Calculated properties

Crystal & Symmetry & System & Theory & Remark & Result \\
\hline
Ir(111) surface with a 1/4 ML (2×2) oxygen overlayer in fcc hollow sites & - & surface O atom (bonded to 3 Ir, and to Mo of the adsorbate; 0.1 Å below the adsorbate-free surface's top heavy atom) beside intact adsorbed MoOCl4, adsorbed at a surface density of 0.98 × 10¹⁴ per cm² & PBEsol ΔSCF on r2SCAN+rVV10 geometries & its lab check passed, but had no case like this; at best metastable, as a reacted form is lower & O 1s binding energy (referenced to the Fermi level, calibrated to one measured line) 531.39 eV \\
fluorinated HfO2(-111) (monoclinic, rearranged, with F) + 3.1 adsorbed HF per nm² & - & in-plane supercell area: 1.31 nm2 & r2SCAN+rVV10 & a rebuilt layer, which a real surface needn't reach & mean q_Bader(Hf) before modification, lifted surface Hf bonded to 1 added F atoms 2.77 e; post-modification mean Bader charge, lifted surface Hf bonded to 1 added F 2.83 e; average pre-modification Hf–O bond distance over the unbroken backbonds of lifted surface Hf coordinated to 1 added F 2.038 Å; Hf–O bond length following modification, averaged over the intact back bonds of raised surface Hf bonded to 1 added F 2.129 Å \\
a free-standing (100) film of 6 cation layers cut from antipolar orthorhombic (Pbca) ZrO2 & - & indexed on a 10.1 × 5.3 × 5.1 Å cell, at -3% biaxial strain, bare & r2SCAN+rVV10 & not checked against measurements; it may have no barrier to the lower form; only metastable; the k-mesh can miss a band edge & E_vac − E_CBM(bulk) at the surface with the higher vacuum level 3.64 eV; electron affinity from the bulk CBM at the surface with the lower vacuum level 3.61 eV \\
zinc-blende GaP & F-43m & Mg_Ga–H_i, charge -1, spin 1/2, about Cs symmetry, nucleus: P with 1 H at 1.55 Å, 3 Ga at 2.34 to 2.49 Å and 1 Mg at 2.49 Å, 2.49 Å from the atom with the most spin & r2SCAN on HSE06 geometries & this charge is never the stable one; the isotropic part lacks core polarization & isotropic ³¹P hyperfine coupling constant 488 MHz; anisotropic part of the ³¹P hyperfine tensor, (A∥ − a_iso)/2 -27.3 MHz \\
sinoite (N2OSi2) & - & vanadium at the silicon position, charge 0, spin 1/2, about C1 symmetry, nucleus: Si with 1 O at 1.62 Å and 3 N at 1.71 to 1.73 Å, 2.97 Å from the atom with the most spin & DD-PBE0 on HSE06 geometries & the isotropic part lacks core polarization & A_iso(²⁹Si) -14.5 MHz; silicon-29 dipolar hyperfine coupling constant (A∥ − A_iso)/2 -1.23 MHz \\
Ge(100)-(2×1):H (one H on each dimer atom) with 4.7 H per nm² replaced by F & - & in-plane supercell area: 1.28 nm2 & HSE06//r2SCAN+rVV10 & r2SCAN+rVV10 missed its lab check on level shifts & shift of the vacuum level from the unmodified surface, relative to the potential deep in the slab 1.90 eV \\
H-covered Si(111) with one adatom bound to each topmost Si & - & etch step (*Si)SiI3 + I2(g) → *SiI + SiI4(g) (I2 breaking the last Si-Si back bond; once the site has reacted with 2 HI), lateral cell size: 1.15 nm² & rev-vdW-DF2//r2SCAN+rVV10 & not checked against measurements; may include the relief of strain in an etched pit; other bonds change too & ΔE_rxn with reactants and products at infinite separation -1.41 eV; energy of the adsorbed products relative to the separated reactants -1.72 eV; desorption energy of the gas-phase product 0.31 eV \\
SiH3N(CH3)2* → SiH2N(CH3)2* + H* on Si-terminated C54-TiSi2(111) with preadsorbed CH3 at 8.8 nm⁻² & - & periodic surface cell of 1.36 square nanometres & r2SCAN+rVV10//rev-vdW-DF2 & the same calculation in rev-vdW-DF2 missed its lab check on clean surfaces' barriers; the surface itself rearranges; an adsorbed state may be short-lived; it may split as it lands; the barrier may be far too high, as the path may not begin at the reactant's lowest pose; the layer rearranges into a higher form than its reference, and a lower one may exist; may include a further rebuilding of the surface & intrinsic activation energy of the surface step, from the adsorbed reactant 0.99 eV \\
amorphous SiO2 surface carrying 4.1 × 10¹⁴ OH/cm² & - & band of the Si-O stretch of OH bonded to Si (mixed with the motion of the slab's own bonds; 4 modes per cell) at the reacting site after the step O-H* + SiMe3(NEt2) → O-SiMe2(NEt2)* + CH4, slab model with a cell area of 1.5 nm² & r2SCAN+rVV10 & not checked against measurements; one small patch, and a learned potential made the glass; the product may have lower forms & out-of-plane IR intensity per cell 160 km/mol \\
Ru & P63/mmc & randomly placed Co atoms on Ru sites, 3.1 per 100 lattice sites, begun with parallel moments, atoms at rest, averaged over directions & LDA + Kubo-Greenwood on PBEsol geometries & functionals differ widely on it & residual resistivity ρ_↑ of the spin channel parallel to the initial magnetic moments 6.3 μΩ-cm; residual resistivity ρ_↓ of the spin channel antiparallel to the initial magnetic moments 6.2 μΩ-cm \\
added fluorine atom in amorphous Al60Ti40 & - & average over simulation cells, zero-point energy not included & PBEsol on rescaled r2SCAN geometries & not checked against measurements; a learned potential made the glass & solution energy Es per dissolved atom at the energetically preferred site, from F2 gas -3.50 eV \\
step MoO2Br2* + SiCl3* → MoO2Br* + SiBrCl3* on the Mo/Si-terminated (110) facet of tetragonal MoSi2 & - & - & rev-vdW-DF2 & this method missed its lab check & activation barrier with respect to the separately adsorbed reactants 0.74 eV \\
amorphous InGaZnO4 of low density (5.24 g/cm³) & - & O atom (bonded to 1 In and 2 Ga; 2.51 Å from the defect) at an O vacancy holding one H (charge -1; as H on metal; the missing O was bonded to 1 In, 1 Ga and 1 Zn; nearest metals Ga at 1.5 Å, Zn at 1.7 Å, In at 2.3 Å, Zn at 3.0 Å and Zn at 3.3 Å) & LAK on r2SCAN geometries & such values missed their lab check; a learned potential made the glass; it may ionize in a larger cell; metals trap two of the electrons, and in HSE06 such forms are almost never as stable as charge +1 & oxygen-17 quadrupolar coupling C_Q 5.68 MHz \\
wurtzite GaN & - & Zn_i, neutral charge state, isotropic average & PBEsol (partly with r2SCAN force constants) + T-matrix and Boltzmann transport & the same calculation in r2SCAN missed its lab check & lattice thermal conductivity κL (300 K, 1e17 defects/cm³) 224 W/(m·K); phonon thermal conductivity at room temperature and a defect density of 1 × 10¹⁸ cm⁻³ 218 W/(m·K); phonon thermal conductivity at room temperature and a defect density of 1 × 10¹⁹ cm⁻³ 182 W/(m·K); 300 K lattice thermal conductivity at a defect density of 1E20 cm-3 95.1 W/(m·K); phonon heat conductivity for 1 × 10²¹ defects per cubic centimeter at room temperature 35.9 W/(m·K) \\
AlH(CH3) adsorbed on a NiAl(110) surface terminated by aluminum and nickel and already carrying 2.4 cyclopentadienyl ligands per square nanometer & - & periodic surface cell of 1.64 square nanometres & rev-vdW-DF2 & this method missed its lab check on clean surfaces; the search may have missed a lower arrangement of the layer & formation energy with respect to solid Al and gas-phase CH4 -0.49 eV \\
Si dangling bond (three O back bonds) near the SiO2/Si(001) interface (model 4) & - & 3.3 Å into the amorphous SiO2 from interface 1, total charge 0, reaction: Si• + HF → Si-F + H & r2SCAN + transition-state theory with a kT/h prefactor & one path at one site in one model; the released atom ends up bonded, not free; the reactants have a lower arrangement; not checked against measurements & log10 kf (kf in s⁻¹, ZPE-corrected) at 125 °C 6.4; log10 kf (kf in s⁻¹, ZPE-corrected) at 400 °C 9.3 \\
S diffusion in bulk Mo & - & - & PBEsol & the same calculation in r2SCAN missed its lab check & migration barrier of the S interstitial or interstitialcy 0.27 eV \\
amorphous-phase In2O3 & - & O atom (neighbours In at 2.09 Å (which has 6 O), In at 2.09 Å (6 O), In at 2.11 Å (5 O); 3.87 Å from the defect) at an O vacancy holding one H (charge -1; as H on metal; the missing O was bonded to 3 In; nearest metals In at 1.7 Å, In at 1.9 Å, In at 2.2 Å, In at 3.3 Å and In at 3.7 Å) & LAK on r2SCAN geometries & such values missed their lab check; a learned potential made the glass; the structure isn't a minimum in HSE06; it may ionize in a larger cell; metals trap two of the electrons, and in HSE06 such forms are almost never as stable as charge +1; the sign means little, as η is near 1 & oxygen-17 quadrupolar coupling C_Q -1.44 MHz; quadrupolar asymmetry parameter ηQ 0.94 \\
diffusion of the substitutional Si–Rh-vacancy pair along the Σ3 (111)[1-10] STGB of CsCl-type RhAl & - & - & RPBE & not checked against measurements; a path might leave an antisite behind & migration barrier Em, [1-10] direction 1.76 eV; migration barrier Em, [11-2] direction 1.76 eV; migration barrier along the easiest direction, referenced to bulk -1.33 eV; migration barrier in the easiest direction minus the bulk's, plus the segregation energy -3.91 eV \\
amorphous InGaZnO_x (In/Ga/Zn molar ratio 1/3/6) & - & Zn atom (bonded to 4 O; 3.68 Å from the defect) at interstitial H (charge -1; as H on metal; nearest metals Zn at 1.7 Å, Ga at 1.7 Å, Zn at 2.5 Å, Zn at 2.9 Å and Zn at 3.1 Å) & r2SCAN & such values missed their lab check; a learned potential made the glass; usually not the lowest form at this charge & ⁶⁷Zn NQCC (C_Q) 29.8 MHz; quadrupolar asymmetry parameter ηQ 0.37 \\
NH2O⁻-mediated Ge–Si bond scission in the SiGe model cluster GeH(SiH3)(OH)-SiH3 in water & - & 3 additional explicit water molecules, 1 M etchant, direct pathway without adduct formation & PBE0-D3(BJ)/SMD//B3LYP-D4 & this method missed its lab check; ωB97M-V's barriers for Ge and SiGe are far above those from measured etch rates & Gibbs free energy barrier at 25 °C (largest rise from the reactants or any preceding minimum) 90.7 kJ mol⁻¹; log10 of the Eyring rate constant per bond (s⁻¹) at 25 °C and 1 M etchant -3.1 \\
rutile GeO2 & P42/mnm & Ni on Ge's site, net spin 1 μB at charge -1 and 2 μB at charge -2 & HISS & this method missed its lab check & (-2/-1) charge transition level above the VBM 2.51 eV; (-2/-1) charge transition level below the CBM 2.53 eV \\
reaction of WH2Cl3 with H2 to form WH3Cl2 and HCl in the gas phase & - & - & ωB97M-V//ωB97X-D3(BJ) & this method missed its lab check on transition metals' reaction enthalpies; a structure keeps a stray imaginary mode; strong spin-orbit coupling is left out & ΔH_rxn at 298 K 89.4 kJ mol⁻¹; ΔG_rxn (100 °C, 1 bar) 83.5 kJ mol⁻¹; ΔG_rxn (200 °C, 1 bar) 81.6 kJ mol⁻¹; ΔG_rxn (300 °C, 1 bar) 79.8 kJ mol⁻¹; ΔG_rxn (400 °C, 1 bar) 78.0 kJ mol⁻¹ \\
amorphous ternary oxide containing gallium and zinc in a mole ratio of 2 to 1 & - & O atom (neighbours Zn at 1.85 Å (which has 4 O), Ga at 1.86 Å (4 O), Ga at 1.88 Å (4 O)), no defects, quench #8, broadening = 1 eV, energy calibrated to expt. ZnO peak & r2SCAN with a full core hole & not checked against measurements; a learned potential made the glass & O K-edge absorption cross section at the 1st of 3 peaks 1.04 Mb; O K-edge XAS peak cross-section (peak 2 of 3) 1.07 Mb; O K-edge XAS peak height (absolute cross section, 3rd of 3 peaks) 0.42 Mb \\
gaseous Al(SiH3)2 & - & name: bis(silyl)aluminium & binary-encounter-Bethe (BEB) theory on G0W0 levels//ωB97X-D3(BJ) & not checked against measurements & total ionization cross section at an incident electron energy of 8 eV 0.121 Å²; total ionization cross section at an incident electron energy of 10 eV 0.763 Å²; total ionization cross section at an incident electron energy of 12 eV 1.66 Å²; total ionization cross section at an incident electron energy of 15 eV 4.18 Å²; total ionization cross section at an incident electron energy of 20 eV 7.91 Å²; total ionization cross section at an incident electron energy of 30 eV 12.1 Å² \\
4H-CSi & - & Al_Si–Al_Si, 4H polytype, charge -1, spin 1/2, on the hexagonal site of Si and the hexagonal site of Si, about Cs symmetry, nucleus: Si with 4 C at 1.85 to 1.90 Å, 3.57 Å from the atom with the most spin, mean of 4 alike & PBEsol on HSE06 geometries & - & integrated spin magnetization in the atom's Voronoi volume 0.001 electrons \\
amorphous InGaZnO_x (In/Ga/Zn molar ratio 2/1/3) & - & O atom (bonded to 2 In and 2 Zn; 3.26 Å from the defect) at an O vacancy (charge 0; the missing O was bonded to 3 In and 1 Zn; nearest metals Zn at 1.9 Å, In at 1.9 Å, In at 2.1 Å, In at 2.3 Å and Ga at 3.3 Å) & LAK on r2SCAN geometries & such values missed their lab check; a learned potential made the glass & oxygen-17 quadrupolar coupling C_Q -3.55 MHz \\
α-AlF3(01-12), five-coordinated site & - & reaction Al(CH3COO)2* + F* → Al vacancy + AlF(CH3COO)2(g) at a top Al atom (originally bonded to 5 F), in-plane supercell area: 1.92 nm2 & HSE06-D3(BJ)//r2SCAN+rVV10 & not checked against measurements; a state may be metastable & desorption energy of the volatile etch product 5.74 eV \\
barium tin oxide BaSnO3 & Pm-3m & cubic perovskite, uniaxial tensile stress along [111], all other stress components zero & PBEsol & the same calculation in r2SCAN missed its lab check; in r2SCAN an instability sets in before the peak & tensile σ_ideal (first true-stress peak) 35.2 GPa \\
an O vacancy with added S near the interface of Al2O3 on cation-terminated In0.5Ga0.5As(001) & - & 0.1 Å into the In0.5Ga0.5As from interface 1, the upper cation-terminated (001) face of In0.5Ga0.5As against Al2O3 & HSE06 & one site in one model; includes a wider rearrangement of the stack; not checked against measurements & passivation reaction energy (negative if exothermic) exchanging atoms with orthorhombic S8 (Fermi level at mid-gap of In0.5Ga0.5As) -0.60 eV; passivation reaction energy (negative if exothermic) from H2S, releasing H2 (Fermi level at mid-gap of In0.5Ga0.5As) -0.18 eV \\
O vacancy at the 180° domain wall on (110) in tetragonal PbTiO3 & - & biaxially clamped to SrTiO3 along a and b, defect charge state +2, located at (0.5, 0.5, 0) of the paraelectric parent cell, periodic wall area 91 Å² per defect & LDA on r2SCAN+rVV10 geometries & not checked against measurements; uncorrected for its images' field, which can attract the wall & defect–domain-wall binding energy (positive = attractive) 0.260 eV; absolute energy difference between the two domains 0.004 eV \\
aqueous-phase scission of the silicon–oxygen bond in Si(OH)2F-OSi(OH)3 (a molecular model for SiO2) by H3PO4 & - & 2 additional explicit H₂O, etchant at 1 mol L⁻¹, associative reaction path & ωB97M-V/C-PCM//B3LYP-D4 & this method missed its lab check & ΔG(separated reactants → reactant complex) at 25 °C -9.4 kJ mol⁻¹; ΔG‡(TS1) vs. separated reactants (Si–O formation, 25 °C) 22.0 kJ mol⁻¹; relative Gibbs energy of the intermediate adduct (25 °C, separated reactants taken as zero) 22.8 kJ mol⁻¹; ΔG_TS2 (Si-O breaking + H transfer, T = 25 °C, relative to the free reactants) 46.8 kJ mol⁻¹; ΔGPC relative to isolated reactants (T = 25 °C) 18.2 kJ mol⁻¹ \\